Computed values

| Crystal | Symmetry | System | Functional | Remark | Result |
|---|---|---|---|---|---|
| GaMn3 | - | (10-10)-oriented slab, about 9 Å thick, with In for the outermost Ga | GGA-PBEsol | doubtful | workfunction 4.3 eV |
| BaLa5Sb6 | C2/m | (010) surface, 13.9 Å film | BLYP | - | workfunction 3.3 eV |
| AuPtCa4 | - | (101)-oriented slab, about 12 Å thick ({111} on the underlying cubic axes), with Sr for the outermost Ca | GGA-PBEsol | - | workfunction 2.5 eV |
| MgVO3 | Cmcm | - | r2SCAN+rVV10 | - | maximum local spin moment 0.788 μB |